Computed values

r²SCAN predicts that the 14 O atoms (those within 4 Å of the defect) at an O vacancy (charge +2; the missing O was bonded to 2 In, 1 Ga and 1 Zn; nearest metals Zn at 2.0 Å, In at 2.4 Å, Ga at 2.6 Å, In at 2.8 Å and Zn at 3.2 Å) in amorphous InGaZnO4 (cooled at 3 K/ps) (remark: not checked against measurements; a learned potential made the glass; without the cell's charged background, about 0.2 eV higher per unit of positive charge) has an average initial-state O 1s core-level binding energy shift relative to the same atoms in the defect-free structure of 0.23 eV.